DFT results

r2SCAN+rVV10//rev-vdW-DF2 gives the reaction Zr(C2H5)Cp2Cl* + H* → ZrCp2Cl* + C2H6* on Al-terminated D023-ZrAl3(110) (remark: the same calculation in rev-vdW-DF2 missed its lab check; a lower minimum lies just before the saddle) an activation barrier from the separately adsorbed reactants of 0.71 eV.
RPBE on r2SCAN+rVV10 geometries predicts that a short-circuited metal-insulator-metal stack (metal: Mo(110), insulator: wurtzite Al0.67Sc0.33N(0001)) (8 cation planes thick, ordered alloy with zigzag chains of the rarer cation, bcc Mo strained to fit the film, abrupt single-domain model, with Hf in place of all the outermost cations at its top interface, polarized toward the top interface) (remark: the same calculation in HSE06 missed its lab check) has an electron barrier (interface that the polarization points away from) of 0.75 eV, an electron barrier (interface that the polarization points toward) of 0.85 eV, a hole barrier (interface that the polarization points away from) of 2.14 eV and a hole barrier (interface that the polarization points toward) of 2.04 eV.
RPBE on rescaled PBEsol geometries predicts that an unsupported 1.1-nm-thick nanosheet with (110) faces, made of Co (cobalt) in Fm-3m (at 300 K, for charge transport in the [1-10] direction in a slab of 9 atomic planes) (remark: not checked against measurements; a lower magnetic state may have been missed) has a ballistic conductance per width (Fermi level shifted by -0.2 eV) of 19.8 G₀/nm, a ballistic conductance per width (Fermi level shifted by -0.1 eV) of 19.6 G₀/nm, a ballistic conductance per width (Fermi level shifted by +0.1 eV) of 19.6 G₀/nm and a ballistic conductance per width (Fermi level shifted by +0.2 eV) of 19.6 G₀/nm.
LDA on r2SCAN+rVV10 geometries gives a polar Pca2_1 Hf0.5Zr0.5O2(001) slab between the O faces of two IrO2(100) electrodes shorted together (8 cation planes thick, ordered alloy, rutile IrO2 strained to fit the film, abrupt single-domain model, polarization counted from cubic fluorite, with 1/2 O removed and 1/2 F added for each outermost cation at its top interface, polarized away from the top interface) (remark: not checked against measurements; the reference film became distorted at an interface) a shift of the top interface's electron barrier from the stoichiometric interface's of -0.74 eV.
B2GP-PLYP-D3(BJ)//ωB97X-D3(BJ) gives the gas-phase dissociative electron attachment e⁻ + Cr(CO)5(SMe2) → Cr(CO)4(SMe2)⁻ + CO (remark: not checked against measurements; spin-contaminated) a thermochemical threshold energy at 0 K of 0.87 eV.
LAK on r2SCAN geometries predicts that a Zn atom (bonded to 5 O; 3.75 Å from the defect) at an O vacancy (charge +2; the missing O was bonded to 3 Ga and 1 Zn; nearest metals Ga at 2.4 Å, Ga at 2.4 Å, Ga at 2.5 Å, Zn at 2.7 Å and Zn at 3.0 Å) in amorphous Ga-Zn oxide (Ga:Zn = 2:1) (remark: such values missed their lab check; a learned potential made the glass; includes a lasting rearrangement of the glass; the sign means little, as η is near 1) has a quadrupole coupling C_Q of ⁶⁷Zn of -24.3 MHz.
LAK ΔSCF on r2SCAN geometries gives an In atom (with a share of the trapped electrons; neighbours O at 2.13, 2.18, 2.29 and 2.38 Å; nearest metal In at 2.83 Å; 3.25 Å from the defect) at interstitial H (charge -1; as a hydroxyl; nearest metals In at 2.4 Å, Zn at 2.5 Å, In at 2.7 Å, In at 2.9 Å and In at 2.9 Å) in a-InZnO (In:Zn = 5:1) (remark: not checked against measurements; a learned potential made the glass; it may ionize in a larger cell; metals trap two of the electrons, and in HSE06 such forms are almost never as stable as charge +1; without the cell's charged background, about 0.2 eV higher per unit of positive charge) a core-level In 3d binding-energy shift (relative to its element's mean in the defect-free film) of -0.14 eV.
LAK on r2SCAN geometries gives cubic SrTiO3 (Pm-3m) with Y on 3.7% of the Sr sites (6.2×10²⁰ cm⁻³) (periodic array of neutral dopants, at the undoped r2SCAN lattice, no spin-orbit coupling) (remark: the same calculation in HSE06 missed its lab check; forms that distort the whole host were lower) a theoretical change in the band gap on doping (between the host-like band edges) of 0.063 eV.